Simulation summary

compound, symmetry, system, functional, remark, result
amorphous In-Ga-Zn oxide (In:Ga:Zn = 1:1:4), -, "O atom (bonded to 1 In and 2 Zn; to 1 In and 3 Zn without the defect; 2.40 Å from the defect) at an O vacancy (charge 0; the missing O was bonded to 1 In, 1 Ga and 1 Zn; nearest metals Ga at 1.4 Å, Zn at 1.5 Å, In at 2.8 Å, Ga at 3.3 Å and Zn at 3.5 Å)", HSE06 on r2SCAN geometries, such values missed their lab check; a learned potential made the glass, C_Q(¹⁷O) 4.95 MHz
NiAl, Pm-3m, "vacancy-mediated migration of Rh, substituting for Al, as a complex with a vacant Al site", PBEsol on r2SCAN geometries, "the same calculation in r2SCAN missed its lab check; a lower, disordered structure isn't counted; an upper bound", activation energy for diffusion with a frozen-in vacancy concentration 1.94 eV